DFT results

formula; space group; case; theory; remark; conduction band minimum below the vacuum level [eV]
Mg2Cl3Br; P-6m2; (11-20) surface, 10.8 Å film; PBE+D3(BJ); -; 3.58
MgZnO₂; Pmmn; (010) slab, 8.5 Å thin film; PBE+D3(BJ); -; 2.85
GaAlP2; P-4m2; (100) surface, 9.6 Å film; HSE06@PBE; -; 4.36
SbAs; R3m; (112̄0) slab, 14.2 Å thin film; r2SCAN+D4; -; 4.62
MgZnCl₄; C2/m; 2D sheet, 1 ML; HSE06@PBE; -; 2.91
CaF2; Pnma; (010) surface, 5.3 Å film; HSE06@PBE; -; 1.26
MgZnI₄; P2/m; 2D sheet, 1 ML; r2SCAN+D3(BJ); -; 4.03
GeSi₃C₄; Cm; (010) slab, 5.7 Å thin film; PBE; -; 4.34
AlP; -; 2D sheet; PBEsol; -; 3.12
ilmenite MgSnO₃; -; (0001) slab, 4.8 Å thin film; BLYP+D3(BJ); -; 2.25
MgTiO3; -; (0001) film, about 9 Å thick, with Si for the outermost Ti; rev-vdW-DF2; -; 4.09
In₃AsSb₂; Imm2; (010) slab, 6.8 Å thin film; HSE06; -; 4.20
chalcopyrite NaPN₂; -; (110) slab, 10.5 Å thin film; PBEsol; -; 2.28
Ga₂PSb; -; thin (112̄0)-oriented layer, thickness ~8 Å, As replacing the outermost Sb atoms; LDA; -; 4.20
α-KBH₄; F4̄3m; (110) slab, 7.1 Å thin film; r2SCAN; -; 0.81
BiInO₃; Pnma; (100) slab, 9.1 Å thin film; PBEsol; -; 4.22
Sb3GaSe4Te2; -; sheet; PBEsol+D3(BJ); doubtful; 4.63
orthorhombic LiMgN; -; (001) slab, 7.5 Å thin film; PBE; -; 2.64
monoclinic GeP; -; 2D sheet, 1 ML; r2SCAN; -; 3.90
HgZnO₂; Cmmm; (110) slab, 6.1 Å thin film; PBE; -; 5.30
LaYO₃; P3m1; (112̄0) slab, 3.8 Å thin film; PBE; -; 1.52
BiSbSeTe₂; R3m; 2D sheet, 2L; HSE06@PBE; doubtful; 4.40
AlNbO4; Pbcn; (010) surface, 5.6 Å film; r2SCAN+D3(BJ); -; 3.41
Sc₃InN₄; P4/mmm; (110) slab, 9.1 Å thin film; HSE06+D3(BJ)-ATM; -; 2.40